Sr<sub>4</sub>MgAg (P4/mmm) / DFT (PBEsol) (remark: without LO-TO splitting) / highest Γ-point phonon frequency 164 cm^-1
Mg5OSe4 (Immm) / DFT (PBEsol) / calculated lowest direct bandgap 1.291 eV